compound; symmetry; method; lowest Γ-point phonon frequency excluding acoustic modes (imaginary reported as negative) [cm⁻¹]
BInSb₂; P4̄m2; r²SCAN; 27.10